Within optB88-vdW, a (100)-oriented slab of CaZn2GaSi (about 8 Å thick (on the ordered crystal's own axes), with Sr for the outermost Ca) is found to have a theoretical energy gap of 0.00 eV.

a BeCd4Te5(100) slab in Imm2 (8.9 Å film) was studied in HSE06, where its theoretical energy gap equals 2.41 eV.

a Mg3Pb4Se7(100) slab in C2/m (8.3 Å film) was studied in HSE06, where its theoretical energy gap equals 1.24 eV.

Within PBEsol, a NbCo2Al3(110) slab in P4/mmm (4.0 Å film) is found to have a theoretical energy gap of 0.00 eV.